Calculated properties

Task: estimate the scalar-relativistic MP2 result for an isolated neutral P–W atom pair (pair energy minus the sum of the isolated-atom energies, lowest state found) (remark: not checked against measurements; lacks spin-orbit coupling, which matters here).
Answer: interaction potential at an internuclear distance of 0.9 Å 192.4 eV, interaction potential at an internuclear distance of 1 Å 120.2 eV, interaction potential at an internuclear distance of 1.2 Å 48.27 eV, interaction potential at an internuclear distance of 1.3 Å 29.96 eV, interaction potential at an internuclear distance of 1.4 Å 17.79 eV and interaction potential at an internuclear distance of 1.5 Å 9.264 eV

Q: What does CCSD(T)//PBE0-D3(BJ) give for the gas-phase reaction Al(CH3)Br2 → AlBr + CH3Br (remark: the same calculation in ωB97M-V missed its lab check on main-group barriers)?
A: The ΔH‡(298 K), single step is 416.2 kJ mol⁻¹.